Computed values

* ordered Cd₀.₅Hg₀.₅S (P4̄m2, #115): PBEsol calculated band gap 0.16 eV
* CrZn₆ (I4/mmm, #139), Cd dopant on a Zn site (site 1 of 2), 1 out of 24: HSEsol density of states within about 0.4 eV of the Fermi energy 0.273 states/eV per atom, spin polarization P close to the Fermi level -1.96 %, total spin moment m_s of the cell 0.181 Bohr magnetons, maximum local spin moment 3.401 Bohr magnetons
* MoCu₅ (P4/mmm, #123), (110) slab, slab thickness = 3.6 Å: HSE12s (remark: doubtful: it includes the strain energy of another functional's geometry) surface formation energy 1.51 J/m²
* CsKLaBiSe₄ (P2/m, #10): HSE06 E_form -1.41 eV atom⁻¹